Formula, Symmetry, Method, Refractive index at long wavelengths, Electronic permittivity, Refractive index at 589 nm, Birefringence at long wavelengths, Birefringence at 589 nm, Onset of direct absorption at 1 per μm [eV]
F9K3Li2Ru, #164, r2SCAN shifted to the HSE06 gap, 1.52, 2.32, 1.55, 0.000, 0.015, 2.47
Se4Te2W3, #187, r2SCAN shifted to the HSE06 gap+SOC, 3.58, 12.8, 4.16, 0.774, 1.110, 1.38